Simulation summary

We ran r2SCAN on GaCrS3 (C2/c) and found that its Ga 4s PDOS per atom integrated over occupied states is 1.0, its band center ε_4s − E<sub>VBM</sub> of occupied Ga states is -8.22 eV, its Ga 4p PDOS per atom integrated over occupied states is 1.7, its Cr 3d PDOS per atom integrated over occupied states is 4.7, its band center ε_3d − E<sub>VBM</sub> of occupied Cr states is -2.39 eV and its S 3p PDOS per atom integrated over occupied states is 4.6.
When trirutile-type Al<sub>2</sub>TeO<sub>6</sub> is calculated with r²SCAN shifted to the HSE06 gap, the threshold energy for direct absorption of 1 per micrometer is 5.08 eV, the calculated absorption onset relative to the band gap is 0.85 eV, the threshold energy for direct absorption of 10 per micrometer is 5.87 eV, the direct absorption coefficient at 589 nm is 0.00 per μm and the ideal solar conversion efficiency of a 0.5 micron thick PV cell without phonon-assisted absorption is 0.0 %.
When MoPd2Ge3 (Pmc21) is calculated with r2SCAN, the d<sub>NN</sub>(Pd–Ge) is 2.47 Å and the d<sub>NN</sub>(Mo–Ge) is 2.57 Å.
We ran r2SCAN on TlCr(SeO<sub>4</sub>)<sub>2</sub> (P-3) and found that its E<sub>hull</sub> is 8 meV/atom, its atomisation energy per atom is 3.90 eV atom⁻¹, its theoretical density is 4.99 g/cm^3 and its ΔH<sub>f</sub> (incl. SOC) is -1.100 eV atom⁻¹.
When PtCu15Zn4 (P4/mmm) is calculated with r2SCAN, the unscreened plasma frequency is 6.94 eV, the √⟨v_F²⟩ is 9.24 ×10⁵ m/s, the ρ<sub>0λ</sub> product is 9.78 ×10⁻¹⁶ Ω m², the lowest plasma frequency ω<sub>p</sub> is 6.40 eV, the largest intraband plasma frequency is 7.19 eV and the best-axis ρλ is 9.18 ×10⁻¹⁶ Ω m².
We ran r²SCAN+rVV10 on Ba<sub>3</sub>(BO<sub>3</sub>)Br<sub>3</sub> (P-1) and found that its hole mass 12° off the (010) normal is 23 m_0.
We ran r2SCAN on Sr<sub>2</sub>Cu<sub>4</sub>GaSn<sub>3</sub> (P-4m2) and found that its ⟨V<sub>Bader</sub>⟩(Sr) is 19.1 Å3, its ⟨V<sub>Bader</sub>⟩(Cu) is 18.3 Å3, its ⟨V<sub>Bader</sub>⟩(Ga) is 20.8 Å3 and its ⟨V<sub>Bader</sub>⟩(Sn) is 26.7 Å3.
When Ni<sub>12</sub>Sn<sub>3</sub>Sb (P4/mmm) is calculated with r2SCAN, the formation energy per atom is -0.13 eV atom⁻¹.
When GaTeI (P2<sub>1</sub>/c) is calculated with r²SCAN+rVV10, the electric field gradient (EFG) V<sub>zz</sub> at gallium nuclei is 1.39 ×10²¹ V/m², the EFG asymmetry parameter η at the Ga site is 0.48, the abs(C<sub>Q</sub>) for Ga is 5.76 MHz, the highest Ga NQR frequency is 2.99 MHz, the electric field gradient (EFG) V<sub>zz</sub> at tellurium nuclei is -22.0 ×10²¹ V/m² and the EFG asymmetry parameter η at the Te site is 0.34.
We ran r2SCAN on CuAgAu<sub>2</sub> (P4/mmm) and found that its interband part of Im ε(ω) at a photon energy of 3 eV is 7.4 and its interband part of Im ε(ω) at a photon energy of 5 eV is 4.6.
When BaY2F8 (P4/mmm) is calculated with r2SCAN, the basal-plane hole effective mass is 2.1 m_0.
When KCdPS<sub>4</sub> (P2<sub>1</sub>/m) is calculated with r²SCAN+rVV10, the n-type DOS effective mass is 1.4 m_0, the N<sub>C</sub> (300 K) is 4.2e+19 per cm³, the energy separation to the next conduction band is 0.22 eV, the m<sub>h</sub> is 1.4 m_0, the DOS effective mass m*<sub>DOS</sub> (holes) is 4.3 m_0 and the effective DOS N<sub>v</sub> (T = 300 K) is 2.3e+20 per cm³.